formula  case  theory  remark  result
single gas-phase pair of neutral Si and Bi atoms  minimum-energy electronic state among those found  scalar-relativistic r2SCAN  -  highest occupied orbital energy (2 Å apart) -6.04 eV; highest occupied orbital energy (2.2 Å apart) -5.71 eV
SiOCH, modeled as methylated amorphous SiO2 with 2.8 Si-CH3 and 1.4 OH per nm²  reaction [C2H3O2]* + Ru(EtCp)2 → EtCp* + [C2H3O2]Ru(EtCp) (Ru(EtCp)2 = bis(ethylcyclopentadienyl)ruthenium) at a full inhibitor layer of acetic acid (bound by AcOH + OH* → C2H3O2* + H2O; 0.7 per nm²), surface cell area 1.45 nm²  ωB97M-V//r2SCAN+rVV10  not checked against measurements; one patch of a glass that a learned potential made; the slab may have a lower form  reaction energy (from the separated reactants to the separated products) 2.83 eV